Mo$_2$S$_4$Se$_2$V (space group #156) / r2SCAN+rVV10 / magnetisation 0.067 T
C$_{11}$H$_8$BrN$_3$O (space group #2) / r2SCAN+rVV10 / mean Bader charge (C) 0.37 e / mean Bader charge (H) 0.14 e / mean Bader charge (O) -1.22 e / mean Bader charge (N) -1.30 e / mean Bader charge (Br) -0.07 e
SnV2Br6 (space group C2/m) / r2SCAN+U+rVV10 / band centre from the valence band top (filled shells, Br 4p) -3.33 eV
CaSr (space group #59) / DFT-r2SCAN / elastic constant (C44) 13.6 GPa / elastic constant (C55) 4.9 GPa / elastic constant (C66) 17.2 GPa
RbScP2S6 (space group Fdd2) / r2SCAN+rVV10 / field gradient Vzz (Rb) -2.76 ×10²¹ V/m² / field gradient's asymmetry (Rb) 0.39 / quadrupole coupling size (Rb) 8.92 MHz / highest NQR line (Rb) 4.57 MHz / field gradient Vzz (Sc) -1.34 ×10²¹ V/m² / field gradient's asymmetry (Sc) 0.61
La5Si2Sb2 (space group Cmce) / r2SCAN+rVV10 / net spin moment (with spin-orbit coupling) 2.12 μB per formula unit
K$_4$O$_6$Os (space group #167) / r2SCAN shifted to the HSE06 gap / onset of direct absorption at 1 per μm 2.85 eV / calculated onset above band gap 0.07 eV / onset of direct absorption at 10 per μm 3.37 eV / direct absorption at 589 nm 0.00 per μm / efficiency of an ideal solar cell 0.5 μm thick by direct absorption 6.0 %
MgCoSn2 (space group Cmcm) / DFT-r2SCAN (remark: metallic, and in good metals electrons carry most of the heat) / bulk over shear modulus 2.08 / longitudinal sound speed 4.55 km/s / transverse sound speed 2.46 km/s / mean sound speed 2.75 km/s / Debye temperature 306 K / minimum lattice thermal conductivity 0.74 W/(m K)
Ru$_2$ScY$_2$ (space group #71) / DFT-r2SCAN / elastic constant (C11) 138 GPa / elastic constant (C12) 91.2 GPa / elastic constant (C13) 71.2 GPa / elastic constant (C22) 180 GPa / elastic constant (C23) 65.7 GPa / elastic constant (C33) 115 GPa
B$_2$Hf$_2$Ru$_5$W (space group #127) / DFT-r2SCAN / electrons per atom (filled shells, Hf 5d) 2.8 / band centre from the Fermi level (filled shells, Hf 5d) -3.15 eV / electrons per atom (filled shells, W 5d) 4.6 / band centre from the Fermi level (filled shells, W 5d) -3.79 eV / electrons per atom (filled shells, Ru 4d) 7.2 / band centre from the Fermi level (filled shells, Ru 4d) -3.27 eV
Ga$_5$InLa$_6$ (space group #71) / DFT-r2SCAN / interband ε2 (0.5 eV) 11 / interband ε2 (0.75 eV) 29 / interband ε2 (1 eV) 50 / interband ε2 (1.25 eV) 51 / interband ε2 (1.5 eV) 40 / interband ε2 (2 eV) 25
C6H5O2N (space group P-1) / r2SCAN+rVV10 / hole mass (at 4° from [111]) 1.9 m_e / hole mass (at 16° from [1−10]) 6.8 m_e / hole mass (at 5° from [11−1]) 29 m_e